Calculated properties

## (010)-oriented strontium orthosilicate surface (P2_1/m, no. 11), d_slab = 14.2 Å
HISS results
E_vac − E_CBM: 1.40 eV

## Rb3TaS2Se2 (Fmm2)
HSE06 results
calculated Eg: 3.28 eV

## Pt9 V2 Zn1 (P4/mmm, no. 123), Va_Zn[0] defect, pure-element reservoirs, 48-atom supercell
r2SCAN+D3(BJ)-ATM results
remark: doubtful: it includes the strain energy of another functional's geometry
formation enthalpy: 2.22 eV

## Pd6 Y1 Zn5 (Cmmm, no. 65)
PET-MAD-S 1.6 (machine-learned potential) results
mean atomic volume: 15.2 Å3/atom

## Ag2 Mg3 Sr1 (P6/mmm, no. 191), Ag_i[0] defect, 36 atoms/cell
PBEsol results
density of states N(E) averaged over approximately EF ± 0.4 eV: 0.499 states/eV per atom

## Fe4 Mo1 Ta1 (P-3m1, no. 164)
PBEsol+SOC results
remark: doubtful
magnetic moment per atom: 0.29 μB/atom

## HfMoSb4 (Cm), neutral Mo-on-Hf antisite, 48-atom cell, from the pure elements
HSE06 results
formation enthalpy: 1.85 eV

## rhombohedral BaTiO3 (R3m), Cu substituting for Ti, 1 in 9
PBEsol results
net spin magnetisation per cell: 2.998 Bohr magnetons
largest local spin magnetic moment μ_spin: 0.888 Bohr magnetons

## Cd4 Hg1 Mg1 S6 (Cm, no. 8), Hg_Cd[0] defect (site 1 of 4), pure-element reservoirs, 36-atom supercell
PBEsol results
formation enthalpy: 0.92 eV

## Cu1 Lu1 O3 (Pnma, no. 62)
PBEsol results
Hill shear modulus: 64.21 GPa
Hill-averaged Young's modulus: 168.3 GPa
Poisson's ratio (Hill): 0.311
polycrystalline longitudinal elastic wave velocity vl: 5.125 km s⁻¹
vt (polycrystal): 2.686 km s⁻¹

## O5 Sc2 Sr3 Te1 (P4/mmm, no. 123), P_O defect (4-fold site), 10% P-doped
r2SCAN+SOC results
net spin magnetisation per cell: 0.990 Bohr magnetons
largest local spin magnetic moment μ_spin: 0.320 Bohr magnetons
maximum magnitude of the site-projected orbital moment: 0.003 Bohr magnetons

## Ti3VAl2N2 (P3m1)
LDA results
density of states N(E) averaged over approximately EF ± 0.2 eV: 0.537 states/eV per atom

## Rh2 Sr1 Zn1, slab cut parallel to the (11-20) plane, ≈11-Å-thick layer with the outermost Rh substituted by Ir, indices in the ordered crystal's lattice basis
LDA results
density of states N(E) averaged over approximately EF ± 0.2 eV: 0.907 states/eV per atom

## Ir1 V11 (C2/m, no. 12)
SOGGA results
density of states N(E) averaged over approximately EF ± 0.4 eV: 1.259 states/eV per atom

## Li3 O3 P1 S1 (Cm, no. 8)
PBEsol results
mean electronic dielectric constant ε∞: 3.147
static refractive index n(0) averaged over directions: 1.774

## MgPb3S4 (R-3m), neutral S vacancy (next to 6 Pb), 32-atom cell
HSE06 results
calculated maximum gap around the Fermi energy: 0.697 eV
calculated energy separation between the highest filled and lowest empty states: 0.697 eV

## (110)-oriented Mn1 V3 surface (Fm-3m, no. 225), d_slab = 4.1 Å
PBEsol results
WF: 4.65 eV

## Ta2Si (I4/mcm), Re substituting for Si, 1 in 8
r2SCAN results
density of states N(E) averaged over approximately EF ± 0.4 eV: 0.607 states/eV per atom

## Mg2ScNbO6 (R3), Cl substituting for O (site 1 of 2), 1 in 24
PBEsol results
net spin magnetisation per cell: 1 Bohr magnetons
largest local spin magnetic moment μ_spin: 0.394 Bohr magnetons

## (0001)-oriented Mg1 Ni1 O3 surface (R-3, no. 148), d_slab = 4.5 Å
r2SCAN+rVV10 results
ionisation energy: 4.67 eV

## As1 B4 P1 Sb2 (I-42m, no. 121), Sb_P[0] defect, pure-element reservoirs, 40-atom supercell
PET-OMat-S (machine-learned potential) results
formation enthalpy: 1.42 eV

## Br2 Cl4 Cs2 Mo1 (I4/mmm, no. 139), Rb_Cs defect, substitution level 1/8
vdW-DF-cx results
net spin magnetisation per cell: 8 Bohr magnetons
largest local spin magnetic moment μ_spin: 1.599 Bohr magnetons

## (001)-oriented lithium monoarsenide surface (P2_1/c, no. 14), d_slab = 9.4 Å
PBEsol results
calculated minimum direct band gap: 1.289 eV

## ZrTaNbN (P4mm)
r2SCAN results
unit-cell parameter a: 3.319 angstrom
c-axis lattice parameter: 11.19 angstrom
D_calc: 10.21 g/cm3
mean NN distance: 2.313 angstrom
mean nearest-neighbour distance of Ta: 2.466 angstrom